First-principles data

Within DFT-r2SCAN, V₂FeIr (space group P4̄m2, No. 115) is found to have an energy of formation of -0.39 eV per atom.
Pd₅Ge (space group C2/m, No. 12) was studied in DFT-r2SCAN, where its logarithmic mean energy of the phonons that couple in r2SCAN equals 12.7 meV and its product of λ and the phonons' mean square energy in r2SCAN equals 49 meV².
BiScSe₃ (space group R3m, No. 160) was studied in r2SCAN+rVV10, where its calculated least direct gap equals 1.45 eV.
Within DFT-r2SCAN, ScTaFe₄Al₂ (space group P4/mmm, No. 123) is found to have a shear modulus of 67 GPa and a Young's modulus of 170 GPa.
Experimentally, Ti2O3 (corundum, R-3c) has a density of 4.49 g/cm³. Within r2SCAN+U, Ti₂O₃ (space group I4̄2d, No. 122) is found to have a density of 4.27 g/cm³ and an energy above competing phases of 204 meV/atom.
Cs₄Cu₄MgCoScF₂₄ (space group P2/m, No. 10) was studied in r2SCAN+U (remark: the magnetic order is undecided), where its largest atomic moment equals 3.00 μB, its magnetisation equals 0.08 T and its lead of parallel spins over the best other order equals -65 meV per magnetic atom.
A (201̄)-oriented surface of naphthalene (C₁₀H₈) was studied in r2SCAN+rVV10, where its surface energy equals 0.12 J/m².
ScTa₂Os₅B₂ (space group P4/mbm, No. 127) was studied in DFT-r2SCAN, where its density equals 16.93 g/cm³, its energy above competing phases equals 86 meV/atom, its cohesive energy equals 7.72 eV/atom and its states at Fermi level equals 0.39 per eV per atom.